Computed values

At the BEEF-vdW level, neutral antisite S on the Sn sublattice (site 2 of 2) in ordered NbSnS₃.₅Se₀.₅ in P3m1 (36-atom cell, from the pure elements) (remark: doubtful: it includes the strain energy of another functional's geometry) shows an E_f of 2.6 eV.
According to HSE06 hybrid DFT, neutral antisite B on the P sublattice in BaIr₂BP in I4mm (25-atom cell, from the pure elements) (remark: doubtful: it includes the strain energy of another functional's geometry) has an E_f of 1.0 eV.
According to HSE06 hybrid DFT, a neutral Li interstitial in BaAl₂S₂Se₂ in Cccm (42-atom cell, from the pure elements) has an E_f of 0.9 eV.
At the DFT (PBEsol) level, neutral antisite Ti on the Ru sublattice (next to 8 Ti) in Ti₂Ru₃IrAl₂ in P4/mmm (32-atom cell, from the pure elements) shows an E_f of 1.8 eV.
According to PET-OMat-S (machine-learned potential), a neutral Sb vacancy in Sc3Sb2S in P-3m1 (24-atom cell, from the pure elements) has an E_f of 2.6 eV.
At the DFT (PBEsol) level, a neutral vacancy on the Sn sublattice (site 8 of 8) in ordered Sn₀.₅Si₀.₁₂₅Ge₀.₃₇₅ in Pm (32-atom cell, from the pure elements) (remark: doubtful: a label or description may not fit the structure that was computed) shows an E_f of 0.4 eV.
According to r2SCAN meta-GGA, neutral antisite S on the W sublattice in ordered W₀.₅Mo₀.₅S₀.₅Se₁.₅ in P2₁/m (24-atom cell, from the pure elements) (remark: doubtful: it includes the strain energy of another functional's geometry) has an E_f of 5.5 eV.
According to PET-OMat-S (machine-learned potential), a neutral vacancy on the P sublattice (site 1 of 2) in ordered InP₀.₅Sb₀.₅ in P-3m1 (36-atom cell, from the pure elements) has an E_f of 0.4 eV.